Simulation summary

| compound | system | method | remark | result |
|---|---|---|---|---|
| amorphous InGaZnO4 of low density (5.24 g/cm³) | O atom (bonded to 2 Ga; 2.74 Å from the defect) at an O vacancy (charge +2; the missing O was bonded to 1 In, 1 Ga and 1 Zn; nearest metals In at 2.2 Å, Zn at 2.7 Å, Ga at 2.8 Å, Zn at 3.0 Å and Zn at 3.2 Å) | r2SCAN | not checked against measurements; a learned potential made the glass; without the cell's charged background, about 0.2 eV higher per unit of positive charge; with the core hole its sign may differ | initial-state O 1s binding-energy shift (relative to its element's mean in the defect-free film) -0.35 eV; initial-state O 1s binding-energy shift (relative to the same atom without the defect) 0.37 eV |
| one CH4 molecule on free-standing pristine hexagonal bilayer SiO2 | - | transition-state theory on rev-vdW-DF2 on r2SCAN+rVV10 geometries | not checked against measurements; rough, by a factor of ten or more; no tunnelling | log10 of the rate of crossing the barrier through the sheet in s⁻¹ (per opening, from the gas at 1 bar, 25 °C) -29.6; log10 of the rate of crossing the barrier through the sheet in s⁻¹ (per opening, from the gas at 1 bar, 400 °C) -10.2 |